DFT results

S incorporated on the As sublattice at the Al0.25Ga0.75As-on-GaAs(001) interface, 1.56 × 10¹⁴ atoms per square centimeter / HSE06 / segregation energy (from the interior of GaAs): -0.08 eV / segregation energy (from the interior of Al0.25Ga0.75As): 0.00 eV / partition energy (inside Al0.25Ga0.75As less inside GaAs): -0.08 eV
Hf_Ti at the TiSi(101)/Si(001) interface, 1.69 × 10¹⁴ atoms per square centimeter / HSE06 (remark: an idealized interface; the same calculation in r2SCAN failed its lab check) / segregation energy (from the interior of TiSi): -0.02 eV / shift of the electron barrier (doped less clean): -0.01 eV
Cl as an interstitial at the interface of In0.5Al0.5As on In0.5Ga0.5As(001), 1.44×10¹⁴ per cm² / HSE06 / segregation energy (from the interior of In0.5Ga0.5As): -0.20 eV / segregation energy (from the interior of In0.5Al0.5As): -0.05 eV / partition energy (inside In0.5Al0.5As less inside In0.5Ga0.5As): -0.15 eV / shift of the band offsets (In0.5Al0.5As less In0.5Ga0.5As): -0.04 eV
Si(111)/PtSi(110) heterointerface with Te atoms occupying Si sites, 1.3 × 10¹⁴ atoms per square centimeter / r²SCAN (remark: an idealized interface; this method failed its lab check) / segregation energy (from the interior of Si): -2.06 eV / segregation energy (from the interior of PtSi): -2.40 eV / partition energy (inside PtSi less inside Si): 0.33 eV / shift of the electron barrier (doped less clean): -0.06 eV
Se in place of Ge or Si at the interface of Si0.5Ge0.5 on Si(111), 1.95×10¹⁴ per cm² / HSE06 (remark: the alloy is an ordered stand-in) / segregation energy (from the interior of Si): 0.00 eV / segregation energy (from the interior of Si0.5Ge0.5): 0.00 eV / partition energy (inside Si0.5Ge0.5 less inside Si): 0.01 eV
interstitial H atom at the GaP-on-Si(001) interface, 1.69 × 10¹⁴ atoms per square centimeter / HSE06 / segregation energy (from the interior of Si): -0.07 eV / segregation energy (from the interior of GaP): -0.34 eV / partition energy (inside GaP less inside Si): 0.27 eV
Ge impurity on the Ga site at the Pt(311)/GaN(10-10) interface, 0.67 × 10¹⁴ atoms per square centimeter / r²SCAN (remark: the reference site may not be converged; an idealized interface; this method failed its lab check on Si and Ge) / segregation energy (from the interior of GaN): -0.98 eV
Mo occupying the Ti site at the junction of C49 TiSi2(010) with Si(001), 1.69 × 10¹⁴ atoms per square centimeter / r²SCAN (remark: the contact is strongly strained; an idealized interface; this method failed its lab check) / segregation energy (from the interior of C49-TiSi2): -0.85 eV
Se incorporated on the As sublattice at the AlAs-on-GaAs(001) interface, 1.56 × 10¹⁴ atoms per square centimeter / r²SCAN / segregation energy (from the interior of GaAs): -0.07 eV / segregation energy (from the interior of AlAs): 0.04 eV / partition energy (inside AlAs less inside GaAs): -0.11 eV
CoSi2(001)/Si(001) contact with a half-monolayer Co interface layer and Mo dopant on the interfacial Co site, 1.69 × 10¹⁴ atoms per square centimeter / HSE06 (remark: another sort of site lies lower; the contact is strongly strained; a lone dopant may differ; an idealized interface; the same calculation in r2SCAN failed its lab check) / segregation energy (from the interior of CoSi2): -0.44 eV
fluorine in an interstitial site at the dimer-containing SiO2/Si(001) interface, 1.69 × 10¹⁴ atoms per square centimeter / HSE06 (remark: a lone dopant may differ; an idealized interface; this method failed its lab check) / segregation energy (from the interior of Si): -1.96 eV / potential step from the dopant (rise of SiO2's bands against Si's): -0.12 eV
Cl_i at the NiGe(001)/Ge(001) interface, 1.03 × 10¹⁴ atoms per square centimeter / HSE06 (remark: another sort of site lies lower; the contact is strongly strained; an idealized interface; the same calculation in r2SCAN failed its lab check) / segregation energy (from the interior of Ge): -2.49 eV / segregation energy (from the interior of NiGe): -3.65 eV / partition energy (inside NiGe less inside Ge): 1.16 eV
CoSi2(001)/Si(001) interface, sevenfold-coordinated structure, with Pt substituted for Co, 0.84 × 10¹⁴ atoms per square centimeter / r²SCAN (remark: the contact is strongly strained; an idealized interface; this method failed its lab check) / segregation energy (from the interior of CoSi2): -0.39 eV
Ge(001)/NiGe(010) heterointerface with P atoms occupying Ge sites, 0.78 × 10¹⁴ atoms per square centimeter / r²SCAN (remark: the reference site may not be converged; an idealized interface; this method failed its lab check) / segregation energy (from the interior of Ge): -1.12 eV / segregation energy (from the interior of NiGe): -0.26 eV
Sn impurity on the Ga site at the Pt(311)/GaN(10-10) interface, 2.02 × 10¹⁴ atoms per square centimeter / r²SCAN (remark: the reference site may not be converged; a lone dopant may differ; an idealized interface; this method failed its lab check on Si and Ge) / segregation energy (from the interior of GaN): -2.29 eV
H as an interstitial at the interface of Au(001) on β-Ga2O3(100), 2.83×10¹⁴ per cm² / HSE06 (remark: a lone dopant may differ; an idealized interface; the same calculation in r2SCAN failed its lab check on Si and Ge) / segregation energy (from the interior of β-Ga2O3): -1.31 eV / segregation energy (from the interior of Au): -0.64 eV / partition energy (inside Au less inside β-Ga2O3): -0.67 eV / shift of the electron barrier (doped less clean): 0.20 eV
WSi2(110)/Si(111), O interstitial at the interface, 1.95 × 10¹⁴ atoms per square centimeter / HSE06 (remark: another sort of site lies lower; the contact is strongly strained; an idealized interface; the same calculation in r2SCAN failed its lab check) / segregation energy (from the interior of Si): -0.72 eV / segregation energy (from the interior of WSi2): -5.17 eV / partition energy (inside WSi2 less inside Si): 4.45 eV
interfacial Ni occupying the Ti site in the C54-TiSi2(010)/Si(001) contact, 1.35 × 10¹⁴ atoms per square centimeter / r²SCAN (remark: another sort of site lies lower; the contact is strongly strained; an idealized interface; this method failed its lab check) / segregation energy (from the interior of C54-TiSi2): -1.31 eV
Pd(001)/GaAs(001) interface with Sb on the As site, 1.56 × 10¹⁴ atoms per square centimeter / HSE06 (remark: an idealized interface; the same calculation in r2SCAN failed its lab check on Si and Ge) / segregation energy (from the interior of GaAs): -0.24 eV
Ti_Ni at the NiSi(010)/Si(001) interface, 1.69 × 10¹⁴ atoms per square centimeter / r²SCAN (remark: another sort of site lies lower; an idealized interface; this method failed its lab check) / segregation energy (from the interior of NiSi): -1.03 eV / shift of the electron barrier (doped less clean): 0.02 eV
indium impurity on the Si site at the Si(001)/SiO2 interface, structural model including a dimer, 1.69 × 10¹⁴ atoms per square centimeter / HSE06 (remark: a nearly equal site gives another shift; an idealized interface; this method failed its lab check) / segregation energy (from the interior of Si): -0.20 eV
Si(111)/Er3Si5(0001) heterointerface with As atoms occupying Si sites, 1.3 × 10¹⁴ atoms per square centimeter / HSE06 (remark: a lone dopant may differ; an idealized interface; the same calculation in r2SCAN failed its lab check) / segregation energy (from the interior of Si): -0.88 eV / segregation energy (from the interior of Er3Si5): 0.52 eV / partition energy (inside Er3Si5 less inside Si): -1.40 eV
Te impurity on the N site at the Pt(311)/GaN(10-10) interface, 2.02 × 10¹⁴ atoms per square centimeter / HSE06 (remark: the reference site may not be converged; a lone dopant may differ; an idealized interface; the same calculation in r2SCAN failed its lab check on Si and Ge) / segregation energy (from the interior of GaN): -5.70 eV
Al_Si at the TiN(111)/Si(111) interface, 0.65 × 10¹⁴ atoms per square centimeter / r²SCAN (remark: the reference site may not be converged; an idealized interface; this method failed its lab check) / segregation energy (from the interior of Si): -1.03 eV